Calculated properties

Within rev-vdW-DF2, the reaction Ru(chd)(CO)3* → Ru(chd)(CO)2* + CO* on Al-terminated RuAl(100) precovered with 1.9 CH3CH(CH2)CH3 per nm² (1.61 nm² cell, chd: 1,3-cyclohexadiene) (remark: DFT didn't follow the whole path) is found to have a breaking Ru-C bond distance at the TS of 2.85 Å, a modulus of the imaginary harmonic frequency of the transition structure on a rigid slab of 27 cm⁻¹, a net Bader charge of the adsorbate at the transition state of -2.74 e and a ZPE(TS) − ZPE(reactant state) of -0.04 eV.